{"compound": "trigonal HfTiVTe₆ (hafnium titanium vanadium telluride)", "space_group": "P3m1", "method": "rev-vdW-DF2", "V/N [Å³/atom]": 27.0}